PBEsol on HSE06 geometries run on monoclinic zirconia [P2₁/c, monoclinic], Rh replacing Zr (RhZr), charge -2, spin 1/2, about C1 symmetry, nucleus: O with 3 Zr at 2.08 to 2.16 Å, 2.56 Å from the atom with the most spin (remark: this charge is never the stable one) finished: isotropic hyperfine interaction with the oxygen-17 nucleus = -36.3 MHz, anisotropic ¹⁷O hyperfine coupling constant b (A∥ = a + 2b) = -4.81 MHz, ¹⁷O quadrupolar coupling constant C_Q = -0.55 MHz, spin-up minus spin-down electron count in the atom's Voronoi cell = 0.042 electrons
r²SCAN on HSE06 geometries run on sapphire (alumina), Hf replacing Al paired with N replacing O (HfAl–NO), charge +1, spin 1/2, about C1 symmetry, nucleus: O with 4 Al at 1.86 to 1.98 Å, 2.66 Å from the atom with the most spin (remark: in a test radical the isotropic part was over 25% off the all-electron value) finished: isotropic hyperfine interaction with the oxygen-17 nucleus = -4.50 MHz, anisotropic ¹⁷O hyperfine coupling constant b (A∥ = a + 2b) = -4.36 MHz
DD-PBE0 on HSE06 geometries run on monoclinic HfO2 [P21/c], interstitial Ir, charge 0, spin 1/2, about C1 symmetry, nucleus: O with 1 Ir at 2.07 Å and 3 Hf at 2.15 to 2.20 Å, 2.07 Å from the atom with the most spin (remark: this charge is never the stable one) finished: isotropic hyperfine interaction with the oxygen-17 nucleus = -8.61 MHz, anisotropic ¹⁷O hyperfine coupling constant b (A∥ = a + 2b) = -1.05 MHz, ¹⁷O quadrupolar coupling constant C_Q = -4.84 MHz, spin-up minus spin-down electron count in the atom's Voronoi cell = 0.006 electrons
PBEsol on HSE06 geometries run on ordered Hf₀.₅Zr₀.₅O₂ [Pc, monoclinic], W replacing Hf paired with interstitial H (W_Hf–Hᵢ), polar orthorhombic phase, Hf and Zr in alternate (001) planes, charge 0, spin 1/2, about C1 symmetry, nucleus: O with 1 W at 2.12 Å, 2 Zr at 2.16 to 2.30 Å and 1 Hf at 2.26 Å, 2.12 Å from the atom with the most spin finished: isotropic hyperfine interaction with the oxygen-17 nucleus = 2.03 MHz, anisotropic ¹⁷O hyperfine coupling constant b (A∥ = a + 2b) = -4.14 MHz, spin-up minus spin-down electron count in the atom's Voronoi cell = 0.039 electrons
PBEsol on HSE06 geometries run on A-lanthanum oxide, N replacing O paired with a La monovacancy (NO–VLa), charge -3, spin 1/2, on the O site with 6 La at a mean 2.73 Å, about C1 symmetry, nucleus: O with 4 La at 2.36 to 2.40 Å, 3.0 Å from the atom with the most spin finished: isotropic hyperfine interaction with the oxygen-17 nucleus = 0.09 MHz, anisotropic ¹⁷O hyperfine coupling constant b (A∥ = a + 2b) = -1.08 MHz, ¹⁷O quadrupolar coupling constant C_Q = 0.33 MHz, spin-up minus spin-down electron count in the atom's Voronoi cell = 0.006 electrons